Simulation summary

Crystal  Space group  Method  Remark  Result
NaLi<sub>4</sub>NBr<sub>2</sub>  No. 166  PBEsol+D3(BJ)  -  harmonic mean of the directional hole effective masses 1.053 mₑ
LiAlSe₂O₈  C2/m  DFT-PBEsol  -  harmonic mean of the directional hole effective masses 2.005 mₑ; VRH shear modulus G 33.38 GPa; E<sub>VRH</sub> 78.44 GPa; Poisson's ratio ν<sub>H</sub> in the Hill approximation 0.175; polycrystalline longitudinal sound velocity 4.752 km s⁻¹
Ra<sub>2</sub>LuBiO<sub>6</sub>  No. 225  DFT (LDA)  doubtful  harmonic mean of the directional hole effective masses 1.056 mₑ
Ba<sub>2</sub>SrO<sub>3</sub>  No. 71  DFT-PBEsol  doubtful  harmonic mean of the directional hole effective masses 0.919 mₑ
Li<sub>2</sub>AgPS<sub>4</sub>  No. 121  DFT-PBEsol  -  harmonic mean of the directional hole effective masses 1.058 mₑ; VRH shear modulus G 14.33 GPa; E<sub>VRH</sub> 38.69 GPa; elastic modulus C<sub>11</sub> 62.51 GPa; elastic modulus C<sub>12</sub> 42.43 GPa
AlB3SbAs3  Pm  TASK  -  harmonic mean of the directional hole effective masses 0.252 mₑ
Na2Li2BaP2  R-3m  AK13  doubtful  harmonic mean of the directional hole effective masses 0.876 mₑ
LaBr2I  Cmcm  DFT-HSE06  doubtful: it relaxed to a cell whose proportions differ from the given one's by over 8%  harmonic mean of the directional hole effective masses 0.980 mₑ; VRH shear modulus G 5.29 GPa; E<sub>VRH</sub> 13.26 GPa; Poisson's ratio ν<sub>H</sub> in the Hill approximation 0.254; polycrystalline longitudinal sound velocity 1.856 km s⁻¹; isotropic aggregate V<sub>S</sub> 1.065 km s⁻¹
RbY<sub>2</sub>AgS<sub>4</sub>  No. 187  DFT-r2SCAN  -  harmonic mean of the directional hole effective masses 1.648 mₑ
Mg6HgO7  R-3m  DFT-PBEsol  doubtful: two programs disagree under PBEsol  harmonic mean of the directional hole effective masses 7.967 mₑ
GeSnO<sub>3</sub>  No. 167  DFT-PBEsol  -  harmonic mean of the directional hole effective masses 1.259 mₑ
CaMgGe  P4/nmm  DFT-r2SCAN  doubtful  harmonic mean of the directional hole effective masses 0.215 mₑ